At the DFT (PBE) level, Hg₂Zn₂S₃Se (space group P3m1) shows a calculated minimum direct band gap of 0.148 eV.

According to DFT (PBEsol), the (100) facet of tetragonal GeO₂ (film thickness 11.1 Å) has a calculated minimum direct band gap of 2.055 eV. Measurements on bulk GeO2 (rutile, P42/mnm) find a band gap of 4.6 eV.

According to DFT-LDA, a Nb(Mo) center in TiMoSeTe₃ (space group P3m1) (1 in every 4 substituted) (remark: doubtful: it includes the strain energy of another functional's geometry) has a ΔE_sub of -0.42 eV.

At the DFT-LDA level, a thin (110)-oriented layer of LiAg₂Ge (approx. thickness 9 Å, Pd instead of the outermost Ag) shows an electron work function of 4.51 eV.

At the DFT (PBEsol) level, SnSi₂O₆ (space group C2) shows a lattice parameter a of 9.200 angstrom, a b-axis lattice constant of 4.869 angstrom and a c lattice constant of 5.686 angstrom.

According to DFT-LDA, InGaSe₂ (space group R3m) has an elastic stiffness coefficient c44 of 12.17 GPa.

According to DFT (PBEsol), NiAs-type NiBi has an electronic DOS in a window of about ±0.4 eV centered on the Fermi energy of 0.629 states/eV per atom.

According to DFT-LDA, a 2D form of WSSe (space group R3m) (number of layers: 3) (remark: doubtful) has an ionization energy of 4.05 eV.